Simulation summary

Q: What does r2SCAN+D3(BJ) give for TaW<sub>2</sub>ZrSe<sub>8</sub> [Pmm2, #25]?
A: The density of states N(E) averaged over approximately E<sub>F</sub> ± 0.4 eV is 0.410 states/eV per atom.

Q: What does PET-OMat-S (machine-learned potential) give for the CoPdAs (010) surface [Pnma, #62] (5.5-Å-thick slab)?
A: The surface energy γ is 1.29 J/m^2.

Q: What does DFT-PBE give for the Fe<sub>3</sub>Co<sub>2</sub>Ni (110) surface [P4/mmm, #123] (8.1-Å-thick slab) (remark: doubtful)?
A: The spin polarization around the Fermi energy is -63.21 %.

Task: estimate the SevenNet-l3i5 (machine-learned potential) result for the point defect F<sub>O</sub> (next to 2 Hf) in Ba<sub>2</sub>HfZrO<sub>6</sub> [P4/mmm, #123] (1 out of 18).
Answer: substitutional energy -0.01 eV

Task: estimate the DFT (LDA) result for ordered IrAl<sub>0.5</sub>Ga<sub>0.5</sub> [P4/mmm, #123].
Answer: volume 13.3 A^3/atom

Task: estimate the HSE06@PBE result for a neutral S vacancy (site 1 of 2) in Zn6S2Se3Te [P3m1] (36-atom cell) (remark: doubtful).
Answer: computed largest energy gap near the Fermi level 1.056 eV

Q: What does PBE+D3(BJ) give for the orthorhombic Cd<sub>2</sub>SnO<sub>4</sub> (010) surface (10.0-Å-thick slab)?
A: The valence band maximum below the vacuum level is 5.88 eV.

Task: estimate the PBE+D3(BJ) result for the neutral point defect V<sub>S</sub> (site 2 of 4) in MoSSe [P3m1, #156] (36-atom supercell, elemental reference states).
Answer: formation enthalpy 3.42 eV

Task: estimate the DFT-PBEsol result for AlB<sub>2</sub>N<sub>3</sub> [P3m1, #156].
Answer: lattice constant a 2.746 Å, unit cell dimension c 6.777 Å, calculated density 3.401 g cm⁻³, mean nearest-neighbour distance 1.592 Å and minimum atomic pair distance r<sub>min</sub> 1.520 Å

Task: estimate the PBEsol+D3 result for the Ga<sub>3</sub>P<sub>2</sub>As (11-20) surface [P3m1, #156] (7.8-Å-thick slab).
Answer: valence band maximum below the vacuum level 5.24 eV

Q: What does PBE+D3 give for a 2D slab of As<sub>2</sub>Se<sub>3</sub> [P2<sub>1</sub>/c, #14] (layer count 3)?
A: The cleavage energy E<sub>cl</sub> is 0.38 J/m^2.

Task: estimate the optB88-vdW result for the point defect As<sub>P</sub> in Pd<sub>5</sub>InP [P4/mmm, #123] (25% As-doped).
Answer: density of states N(E) averaged over approximately E<sub>F</sub> ± 0.4 eV 0.221 states/eV per atom